According to r²SCAN molecular dynamics, the recoil ejection of HfCl3 from the surface of a-HfO2, initially bare, with O swapped for 2 Cl at 7.5 nm⁻² (outward-normal kick to HfCl3 (3× Hf-Cl surface bonds, Hf at −1.39 Å relative to the highest atom), 1.19 nm² cell area, 0 K, one trajectory, 4.456 eV recoil, fragment comprising the kicked atoms and ligands that remained bound to them, less any that dissociated) (remark: a learned potential made the glass) has a Δz_frag at t = 32.04 fs of 0.55 Å, a Δz_frag at t = 62.04 fs of 1.02 Å, a Δz_frag at t = 95.04 fs of 1.51 Å, a Δz_frag at t = 134.04 fs of 2.04 Å, a Δz_frag at t = 173.04 fs of 2.51 Å and a Δz_frag at t = 218.04 fs of 3.02 Å.